Calculated properties

1. Ti (P63/mmc), solute Sc atoms: RPBE on r2SCAN geometries (remark: the same calculation in r2SCAN missed its lab check on differences between solutes; this route is in doubt) equilibrium activation energy for diffusion by the vacancy mechanism, relative to its most stable site 2.55 eV
2. amorphous InZnO_x (In/Zn = 2/1), O atom (bonded to 3 In and 1 Zn; 2.64 Å from the defect) at an O vacancy holding two H (charge 0; as two H on metals; the missing O was bonded to 2 In and 2 Zn; nearest metals Zn at 2.1 Å, In at 2.3 Å, In at 2.5 Å, In at 3.0 Å and Zn at 3.3 Å): r2SCAN (remark: not checked against measurements; a learned potential made the glass; includes a lasting rearrangement of the glass; with the core hole its sign may differ) ΔE_B(O 1s, initial state) with respect to the pristine-film O average 0.04 eV, initial-state O 1s core-level binding energy shift relative to the same atom in the defect-free structure -0.07 eV
3. 2H-AlN, Ti_Al–Zn_Al center, charge +1, spin 1/2, about Cs symmetry, nucleus: N with 3 Al at 1.90 to 1.91 Å and 1 Zn at 2.21 Å, with the most spin: r2SCAN on HSE06 geometries (remark: in a test radical the isotropic part was over 25% off the all-electron value) a_iso(¹⁴N) 31.3 MHz, nitrogen-14 anisotropic hyperfine parameter (A∥ − a)/2 25.5 MHz
4. the aqueous cleavage of the Si-N bond of SiF3-N(CH3)2 (a cluster model of SiCN) by HF, 3 further explicit waters, etchant at 1 mol/L, associative path: LC-ωPBE-D3(BJ)/SMD//B3LYP-D4 (remark: this method missed its lab check; in ωB97M-V/SMD it lies below a neighboring minimum, so is no barrier from that side) free energy of the second transition state (2 hydrogen transfers) with respect to the isolated reactants at 25 °C 8.8 kJ mol⁻¹
5. unsupported (011) nanosheet comprising 12 cationic layers of antipolar Pbca-Hf0.5Zr0.5O2, pristine surface, alternating planes of hafnium and zirconium, indexed using lattice parameters 10.0, 5.2 and 5.1 Å: r2SCAN+rVV10 (remark: the same calculation in HSE06 missed its lab check; the k-mesh can miss a band edge) bulk-referenced ionization potential on the side with the higher vacuum level 6.91 eV, IE from the bulk valence band edge (lower-E_vac face) 6.79 eV
6. amorphous InGaO_x (In/Ga = 1/5), O atom (of a hydroxyl; neighbours Ga at 1.92 Å (which has 4 O), In at 2.24 Å (5 O); H at 0.996 Å; 1.0 Å from the defect) at interstitial H (charge -1; as a hydroxyl; nearest metals Ga at 2.6 Å, In at 2.7 Å, Ga at 2.8 Å, Ga at 2.9 Å and Ga at 3.2 Å): LAK on r2SCAN geometries (remark: such values missed their lab check; a learned potential made the glass; metals trap two of the electrons, and in HSE06 such forms are almost never as stable as charge +1; includes a lasting rearrangement of the glass) oxygen-17 quadrupolar coupling C_Q 6.61 MHz, EFG asymmetry parameter η 0.34
7. amorphous In-Ga-Zn oxide (In:Ga:Zn = 2:1:2), O atom (bonded to 2 In and 1 Zn; 3.11 Å from the defect) at interstitial H (charge -1; as H on metal; nearest metals Zn at 1.6 Å, Ga at 2.9 Å, In at 3.0 Å, Zn at 3.0 Å and In at 3.5 Å): r2SCAN (remark: such values missed their lab check; a learned potential made the glass; usually not the lowest form at this charge) oxygen-17 quadrupolar coupling C_Q 6.10 MHz, EFG asymmetry parameter η 0.66
8. amorphous SiO2 with 4.1 × 10¹⁴ OH groups/cm², reaction O-H* + O-As(NMe2)2* → (O)2As(NMe2)* + HNMe2 (later ligand exchange; following O-H* + As(NMe2)3 → O-As(NMe2)2* + HNMe2; the grafted As is bonded to one O of the surface), 1.45 nm² supercell: rev-vdW-DF2//r2SCAN+rVV10 (remark: not checked against measurements; one patch of a glass that a learned potential made) reaction energy to the separated products 0.61 eV, energy change to the adsorbed products, before desorption 0.28 eV, energy change on desorption of the product molecule (adsorbed → gas) 0.32 eV
9. the aqueous cleavage of the Si-O bond of Si(OSiH3)2(CH3)-OSiH3 (a cluster model of a low-k organosilicate) by HF with H3O⁺, 3 further explicit waters, etchant at 1 mol/L, its parts already together, a second alternative to the lowest path found, associative path: PBE0-D3(BJ)/SMD//B3LYP-D4 (remark: this method missed its lab check) overall free-energy barrier ΔG‡ (25 °C, largest climb from the reactants or any earlier minimum) 93.1 kJ mol⁻¹
10. cubic InP (F-43m), Na_In, spin-polarized, total moment 1 μB at charge state -1 and 0 μB at charge state -2: HSE06 mass-weighted displacement ΔQ between charge states -1 and -2 3.95 amu^½ Å, maximum atomic displacement between charge states -1 and -2 0.36 Å
11. α-Al2O3, Ge_Al–Mg_Al center, lowest-energy configuration for each charge state: HSE06 (remark: the supercell may bias an open shell's anisotropy; it may have changed its form; not checked against measurements) E_form(ε_biax = -2%) − E_form(ε_biax = 0), (001) plane, q = +1, E_F = E_V 309 meV
12. amorphous GaZnO_x (Ga/Zn = 2/1), Zn atom (bonded to 4 O; 3.55 Å from the defect) at interstitial H (charge -1; as H on metal; nearest metals Zn at 1.6 Å, Ga at 1.9 Å, Ga at 2.9 Å, Ga at 2.9 Å and Ga at 3.0 Å): LAK on r2SCAN geometries (remark: such values missed their lab check; a learned potential made the glass; usually not the lowest form at this charge) C_Q(⁶⁷Zn) -11.4 MHz
13. polar Pca2₁ Hf0.5Zr0.5O2 containing Ba on 3.12% of cation sites together with compensating O-site vacancies on 1.56% of O sites, (001) film with ε_xx = ε_yy = -1% in the film plane, one Zr16Hf15BaO63 SQS supercell, homogeneous reversal, former spacer layers carrying the polarization afterwards and former polar layers acting as spacers: r2SCAN (remark: not checked against measurements) ferroelectric switching energy barrier 70.9 meV per formula unit, energy difference between the reversed and initial states at fixed dopant positions 30.7 meV per formula unit, P_s = ΔP/2 along the c axis 50.4 μC cm⁻²
14. ferroelectric Pca2_1 Hf0.5Zr0.5O2(001) film sandwiched between Ti-terminated TiN(111) electrodes under short-circuit conditions, 8 cation planes thick, ordered alloy, rock-salt TiN strained to fit the film, abrupt single-domain model, polarization counted from cubic fluorite, with Ti in place of all the outermost cations at its top interface, polarized away from the top interface: RPBE on r2SCAN+rVV10 geometries (remark: the same calculation in HSE06 missed its lab check; the film became distorted at an interface) conduction-band offset from the electrode Fermi level (P toward the interface) 0.36 eV
15. amorphous Ga2O3, O atom (neighbours Ga at 1.86 Å (which has 4 O), Ga at 1.87 Å (4 O), Ga at 1.92 Å (4 O); 2.07 Å from the defect) at an O vacancy (charge +2; the missing O was bonded to 3 Ga; nearest metals Ga at 2.1 Å, Ga at 2.2 Å, Ga at 3.0 Å, Ga at 3.1 Å and Ga at 3.3 Å): LAK on r2SCAN geometries (remark: such values missed their lab check; a learned potential made the glass) oxygen-17 quadrupolar coupling C_Q 6.78 MHz, EFG asymmetry parameter η 0.27
16. hexagonal La2O3 (P-3m1), Ta migration by the interstitial mechanism, path: the lowest for long-range travel within one plane, charge +2: r2SCAN (remark: a rival form or path lies close; the supercell may bias an open shell's anisotropy; not checked against measurements) strain derivative of the migration barrier for biaxial strain in the (001) plane (tensile positive) -72 meV/%, min. dE_m/dε over orientations (uniaxial stress ∥ [100], tensile ε > 0) -47 meV/%, maximum strain derivative of the migration barrier over orientations, uniaxial stress along [100] (tensile strain positive) 16 meV/%
17. cyclo[CH(CH3)CH2CH2CH2CH2] adsorbed on Rh(100): rev-vdW-DF2 (remark: this method missed its lab check) adsorption energy ΔE_ads (exothermic negative) -0.78 eV, E_f (vs. CH4(g), H2(g)) 3.22 eV
18. polar orthorhombic (Pca21) HfO2 with Si on 6.25% of the cation sites and Ti on 6.25% of the cation sites, stress-free, one quasi-random Hf28Si2Ti2O64 cell: LDA (remark: not checked against measurements; the polar phase is strongly distorted) a 5.218 Å, b 4.934 Å, c-axis length 4.970 Å
19. amorphous GaZnO_x (Ga/Zn = 1/1), Ga atom (with a share of the trapped electrons; neighbours O at 1.87, 1.89 and 2.07 Å; nearest metal Ga at 2.54 Å; 4.54 Å from the defect) at interstitial H (charge -1; as a hydroxyl; nearest metals Ga at 2.4 Å, Ga at 2.6 Å, Zn at 2.7 Å, Ga at 2.8 Å and Ga at 2.8 Å): LAK on r2SCAN geometries (remark: such values missed their lab check; a learned potential made the glass; metals trap two of the electrons) ⁷¹Ga QCC (C_Q) 27.1 MHz, EFG asymmetry parameter η 0.78
20. MoI4 adsorbed on Mo(110) already carrying 10.7 CO adsorbates per square nanometre, surface cell area 1.12 nm²: RPBE//rev-vdW-DF2 (remark: the same calculation in rev-vdW-DF2 missed its lab check on clean surfaces; an adsorbed state may be short-lived; it may split as it lands; a ligand has nearly left the adsorbed molecule) adsorption energy ΔE_ads (exothermic negative) 1.43 eV
21. clean m-ZrO2(-111), surface Zr atom (bonded to 6 O, and to O of the adsorbate; 1.1 Å below the adsorbate-free surface's top heavy atom) beside reacted SOCl2 (split into ClOS (on O and Zr) and Cl (on Zr)), adsorbed at an areal density of 0.75/nm²: r2SCAN on r2SCAN+rVV10 geometries (remark: other products may be lower) Bader charge on Zr in the ground state 2.67 e, Zr Bader charge (core-hole state, incl. hole charge) 2.71 e
22. the reaction RuCl2(CO)3* → RuCl2(CO)2* + CO* on Ru(0001) precovered with 3.9 C2H5 per nm², 1.02 nm² cell: optB88-vdW//rev-vdW-DF2 (remark: the same calculation in rev-vdW-DF2 missed its lab check on clean surfaces' barriers) forward activation barrier from the adsorbed reactant 0.47 eV, saddle-point energy with respect to the gaseous reactant -3.88 eV, coverage-induced shift of the transition-state energy from its clean-surface value, both relative to the gas phase 0.67 eV
23. 4H-SiC (P63mc), Ta_Si, 4H polytype, charge -1, spin 1, on the quasi-cubic site of Si, about C3v symmetry, nucleus: Si with 4 C at 1.86 to 1.91 Å, 3.31 Å from the atom with the most spin, mean of 3 alike: PBEsol on HSE06 geometries integrated spin magnetization in the atom's Voronoi volume 0.019 electrons
24. AlAs (F-43m), under a constant hydrostatic pressure of 8 GPa, in tension along [100], other stresses relaxed, stress and strain counted from the hydrostatic state: RPBE true stress at 1% elongation 0.74 GPa, true stress at 2.5% elongation 1.94 GPa, true stress at 5% elongation 4.11 GPa, true stress at 7.5% elongation 6.48 GPa, true stress at 10% elongation 9.07 GPa, true stress at 12.5% elongation 11.8 GPa